Simulation summary

Q: What does LDA give for zinc-blende ZnS in F-43m (+0.8% biaxial strain in the (001) plane)?
A: The harmonic mean of the directional hole effective masses is 0.335 m₀, the strain-induced change in total energy is 0.749 meV/atom and the mean in-plane normal stress in the tension-positive convention is 0.796 GPa.
Measurements on unstrained ZnS (zincblende, F-43m) find a hole mass of 0.59 m_e (300 K).